DFT results

1. 4H-silicon carbide (space group P6₃mc, #186), substitutional molybdenum on the silicon site (Mo_Si), 4H polytype, charge 0, spin 1, on the quasi-cubic site of Si, about C3v symmetry, nucleus: C with 4 Si at 1.88 to 1.89 Å, 4.86 Å from the atom with the most spin, mean of 3 alike: HSE06 isotropic ¹³C hyperfine coupling a 1.42 MHz, axial ¹³C hyperfine coupling b (A∥ = a + 2b) 0.32 MHz, net spin on the atom (in its Voronoi cell) 0.004 electrons, net p spin on the atom (in its PAW sphere) 0.002 electrons
2. diamond (carbon), pair made of sulfur on a lattice site and a native carbon interstitial (S_C–Cᵢ), charge +1, spin 1/2, about C1 symmetry, nucleus: C with 3 C at 1.43 to 1.53 Å and 1 S at 1.65 Å, 2.19 Å from the atom with the most spin: HSE06 isotropic ¹³C hyperfine coupling a 55.5 MHz, axial ¹³C hyperfine coupling b (A∥ = a + 2b) 4.89 MHz, net spin on the atom (in its Voronoi cell) 0.039 electrons, net s spin on the atom (in its PAW sphere) 0.008 electrons, net p spin on the atom (in its PAW sphere) 0.021 electrons